Computed values

With r²SCAN, we obtain for Na2La2Mn2AlO10 [I4/mmm] (remark: the magnetic order is undecided) a largest atomic moment of 2.25 μB, a magnetisation of 0.36 T, a size of the spin polarisation at Fermi level of 31 % and a lead of parallel spins over the best other order of 0.0 meV per magnetic atom. Calculations on tetragonal MgSnP$_{2}$ [I$\bar{4}$2d] with HSE06 yield a calculated band gap of 2.1 eV. Calculations on cubic MnAs [Fm$\bar{3}$m] with r²SCAN yield a formation energy of -0.4 eV/atom. In the lab, MnAs (P63/mmc) shows a formation enthalpy of -14 kcal/mol (298 K). Calculations on hexagonal WN [P6$_{3}$/mmc] with RPA on RPBE's orbitals, for r2SCAN's lowest face yield a surface energy by the RPA of 1.43 J/m². Calculations on monoclinic BiSc$_{2}$SbO$_{8}$ [P2/c] with r2SCAN+rVV10 yield a bulk modulus of 168 GPa. With PBEsol, we obtain for the (001) surface of La2RuRhGe2 [P-4m2] a work function of 2.2 eV. Calculations on cubic Ag$_{3}$Bi$_{4}$O$_{12}$ [Im$\bar{3}$] with r²SCAN yield a volume of 15 Å³/atom. With r2SCAN+rVV10, we obtain for a kagome CsTi$_{3}$Bi$_{5}$(0001) slab a work function of 2.4 eV. With r²SCAN, we obtain for monoclinic Tb$_{2}$O$_{3}$ [C2/m] a density of 8.70 g/cm³ and an energy above competing phases of 23 meV/atom. Experimentally, it has a density of 8.561 g/cm³ (monoclinic). With r²SCAN, we obtain for hexagonal Hf$_{5}$Ru$_{8}$Pt$_{15}$B$_{4}$ [P$\bar{6}$m2] (remark: the magnetic order is undecided) a largest atomic moment of 0.28 μB, a magnetisation of 0.00 T, a size of the spin polarisation at Fermi level of 0.00 % and a lead of parallel spins over the best other order of -3 meV per magnetic atom. With r2SCAN+rVV10, we obtain for monoclinic ordered Cs$_{0.5}$Rb$_{0.5}$AlTe$_{2}$ [C2/c] a net magnetic moment of 0.0 μB/atom. With the study of doping limits (r2SCAN+rVV10, against HSE06's band edges), we obtain for 2H-WSe$_{2}$ a n-type doping limit below the conduction-band bottom of -1.04 eV, a p-type doping limit above the valence-band top of -2.03 eV and a lower doping limit of -2.03 eV. Calculations on tetragonal NbCo$_{4}$P$_{2}$ [P4$_{2}$/mnm] with r²SCAN yield a largest atomic moment of 1.24 μB, a magnetisation of 0.00 T, a size of the spin polarisation at Fermi level of 0.00 % and a lead of parallel spins over the best other order of -4 meV per magnetic atom. With a learned potential, on slabs that it relaxed and DFT didn't, we obtain for orthorhombic BaCu$_{2}$O$_{4}$ [Pnma] a mean surface energy of the equilibrium shape, from slabs that a learned potential relaxed and DFT didn't of 0.61 J/m², a share of the equilibrium shape on its main form of face, from slabs that a learned potential relaxed and DFT didn't of 44 %, a flatness of the equilibrium shape, from slabs that a learned potential relaxed and DFT didn't of 1.14, an elongation of the equilibrium shape, from slabs that a learned potential relaxed and DFT didn't of 2.39 and a sphericity of the equilibrium shape, from slabs that a learned potential relaxed and DFT didn't of 0.75. Calculations on rhombohedral Th$_{5}$Sn$_{2}$As$_{4}$N$_{4}$ [R$\bar{3}$m] with r2SCAN+rVV10 yield a volume of 22 Å³/atom. With r2SCAN+rVV10, we obtain for wurtzite MgSe [P6$_{3}$mc] a density of 3.29 g/cm³, an energy above competing phases of 19 meV/atom and a cohesive energy of 3.71 eV/atom. In the lab, MgSe (cubic) shows a density of 4.2 g/cm³. In the lab, MgSe (phase not stated) shows a cohesive energy of 662 kJ/mol, or 3.43 eV per atom (heats of formation).